First-principles data

DFT-PBE predicts that a substitutional chlorine impurity at the oxygen site (site 2 of 4) in ordered Si0.25Ge0.75O2 in C2 (x_Cl = 6.25%) has a total spin magnetic moment of the cell of 1 μB and a largest local magnetic moment (spin contribution) of 0.640 μB.

DFT-PBE gives Sb substituting for S (site 3 of 4) in 8H-ZnS in P63mc (1 in 24) (remark: doubtful: the moment doesn't fit the electron count, so bands are partly filled on this k-mesh) a total spin magnetic moment of the cell of 0.750 μB and a largest local magnetic moment (spin contribution) of 0.170 μB.

DFT-PBEsol predicts that a substitutional sulfur impurity at the chlorine site in CsKHCl in P4mm (1 out of 8) (remark: doubtful: the moment doesn't fit the electron count, so bands are partly filled on this k-mesh) has a total spin magnetic moment of the cell of 0.540 μB and a largest local magnetic moment (spin contribution) of 0.115 μB.

DFT-PBE predicts that a substitutional carbon impurity at the nitrogen site (site 4 of 4) in Ge3N4 in P31c (1 out of 16) has a total spin magnetic moment of the cell of 0.999 μB and a largest local magnetic moment (spin contribution) of 0.395 μB.

SCAN gives a neutral aluminum vacancy (site 3 of 3) in Al2O3 in R-3 (simulation box of 40 atoms) a total spin magnetic moment of the cell of 3 μB and a largest local magnetic moment (spin contribution) of 0.587 μB.

AM05 gives C substituting for N (site 1 of 8) in Ge5HfN8 in Pm (1 in 16) a total spin magnetic moment of the cell of 1 μB and a largest local magnetic moment (spin contribution) of 0.384 μB.

WC gives Nb substituting for Mo in a sheet of MoSe2 (14.3% Nb) (remark: doubtful) a total spin magnetic moment of the cell of 0.185 μB and a largest local magnetic moment (spin contribution) of 0.039 μB.

DFT (LDA) gives a neutral cadmium vacancy (next to 4 Se) in ordered Mg0.5Cd0.5Se0.75Te0.25 in P3m1 (simulation box of 32 atoms) (remark: doubtful) a total spin magnetic moment of the cell of 0.341 μB and a largest local magnetic moment (spin contribution) of 0.045 μB.

DFT-PBEsol predicts that a neutral cadmium vacancy in spinel CdIn2O4 in Fd-3m (simulation box of 28 atoms) has a total spin magnetic moment of the cell of 2 μB and a largest local magnetic moment (spin contribution) of 0.267 μB.

DFT-PBE gives a neutral indium vacancy (site 1 of 3) in In3GaAl2N6 in Cm (simulation box of 36 atoms) a total spin magnetic moment of the cell of 3.001 μB and a largest local magnetic moment (spin contribution) of 0.436 μB.

DFT-PBE predicts that a neutral indium vacancy (site 1 of 3) in ordered In1.5Al0.5O3 in R3 (simulation box of 40 atoms) has a total spin magnetic moment of the cell of 2.998 μB and a largest local magnetic moment (spin contribution) of 0.356 μB.

DFT-PBEsol gives N substituting for O (site 10 of 10) in Ta3VO10 in Pm (5% N) a total spin magnetic moment of the cell of 1 μB and a largest local magnetic moment (spin contribution) of 0.557 μB.